When the (001) facet of monoclinic silver nickelate (AgNiO₂) in C2/c, #15 (9.9 Å thick film) is calculated with DFT (r2SCAN), the average DOS within approximately ±0.2 eV of the Fermi level is 0.127 states/eV per atom, the electron spin polarization in an energy window around EF is 95.28 % and the largest on-site spin moment is 0.900 μB.
When the (100) tetragonal Al₂AuCaPt surface in P4/nmm, #129 (8.6 Å thick film) is calculated with optB88-vdW (remark: doubtful: it includes the strain energy of another functional's geometry), the surface formation energy is 1.17 J/m^2.